With r²SCAN, we obtain for Sn4Ni3 (space group C2/m) (Ni3Sn4-type structure, axes b < c < a, β = 105°, in shear on (001) along [010], other stresses relaxed) an interatomic distance of the Ni-Ni neighbours stretched most by the load at 21% strain in shear of 3.867 Å.
With LAK + Landauer transport, we obtain for Ni at the Σ7(321)[-111] symmetric tilt GB in bcc Mo (substituting for Mo, 2.69 solute atoms per nm²) (remark: the same calculation in r2SCAN missed its lab check on pure metals' clean boundaries; may not be converged) a change in specific resistance relative to the clean grain boundary of 0.183 fΩ m², a RA of 0.985 fΩ m², a R̄ of 53.0 % and an area-normalized Landauer conductance of 0.5382 ×10¹⁵ S/m².
Calculations on gaseous NiF(iPr-amd) (name: (N,N'-diisopropylacetamidinato)fluoronickel) with ωB97M-V//ωB97X-D3(BJ) (remark: not checked against measurements; a ground state's spin is unsure) yield an adiabatic IP of 7.60 eV.
With ωB97X-D3(BJ), we obtain for the ZrCl4···CH3CH2OH precursor complex on the gas-phase protolysis pathway to Zr(CH3CH2O)Cl3 + HCl (singlet) an entropy relative to the separated reactants at 298 K and 1 bar of -144.6 J/(mol K) and an overall charge on the first reactant's atoms by Hirshfeld (stockholder) partitioning of -0.24 e.